First-principles data

GaN, nearest-neighbor Mn_{Ga}–Li_{Ga} pair, defect charge 0, Cs point symmetry / RPBE at r2SCAN's lattice / ⟨d(Li–N)⟩ over 3 N neighbors of the defect Li 1.970 Å